First-principles data

At the r2SCAN+rVV10 on rescaled r2SCAN geometries level, O bound to the Ni vacancy in cubic trinickel silicide (No. 221) (O next to 1 Si and 2 Ni) (remark: not checked against measurements) shows a ZPE-uncorrected E_bind(O_i–vacancy) with attraction taken as positive of 1.50 eV and an O–vacancy binding energy (relative to interstitial O, positive for attraction, with r2SCAN ZPE correction) of 1.54 eV.

At the RPBE on rescaled r2SCAN geometries level, O trapped at a vacancy of Ti in TiAlN2 (I41/amd) (O next to 1 N and 1 Al, one Al atom moved from its own site to a site of Ti, host N displaced off the lattice sites) (remark: not checked against measurements; a site further from the vacancy may bind it more; the lone vacancy reconstructs, with one Al atom moved from its own site to a site of Ti) shows a ZPE-uncorrected E_bind(O_i–vacancy) with attraction taken as positive of -0.13 eV and an O–vacancy binding energy (relative to interstitial O, positive for attraction, with r2SCAN ZPE correction) of -0.15 eV.